With PBEsol+SOC, we obtain for DyIrSi<sub>3</sub> (I4mm) (-1% uniaxial strain along [100]) a near-Fermi-level density of states (DOS, window half-width ≈ 0.2 eV) of 1.538 states/eV per atom, a maximum atom-resolved spin moment of 4.500 μ_B and a maximum absolute m<sub>orb</sub> over all atomic sites of 2.830 μ_B. In experiments on unstrained DyIrSi3 (I4mm), the ordered moment is 8.7 μB (for Dy, average moment, incommensurate modulated structure, 161Dy Mossbauer).

Calculations on zinc blende cadmium(II) telluride (F-43m) with PET-OMAD-S (machine-learned potential) yield a polycrystalline longitudinal elastic wave velocity v<sub>l</sub> of 3.187 km s⁻¹, an isotropic aggregate V<sub>S</sub> of 1.533 km s⁻¹ and an elastic Debye temperature θ<sub>D</sub> of 157.9 K. Experimentally, it has a longitudinal speed of sound of 3.08 km/s, a transverse speed of sound of 1.7 km/s (zincblende, 300 K) and a Debye temperature of 160 K (cubic).

Calculations on MnFeZnAl<sub>3</sub> (I4/mmm) with DFT-PBEsol yield a net magnetic moment μ of 0.3 μ_B/atom.

With GLLB-SC, we obtain for MgCd2S3 (I-4m2) (+1.5% uniaxial strain along [001], other dimensions held) a calculated bandgap energy of 3.2 eV.

Calculations on LiFeF6 (R-3) with LAK yield a net magnetic moment μ of 0.4 μ_B/atom.

Calculations on Ca2GeS3 (P-3m1) with DFT-r2SCAN yield a lowest q = 0 optical phonon frequency ν<sub>opt</sub> (minus sign if imaginary) of -53.28 cm^-1.

Calculations on Ti<sub>5</sub>Pt<sub>3</sub> (P4/mmm) with DFT-r2SCAN yield a near-Fermi-level density of states (DOS, window half-width ≈ 0.2 eV) of 0.909 states/eV per atom.

With PET-OMat-S (machine-learned potential), we obtain for Ca<sub>2</sub>CuZn (R3m) (remark: doubtful: it includes the strain energy of another functional's geometry) an E<sub>f</sub> of -0.2 eV atom⁻¹.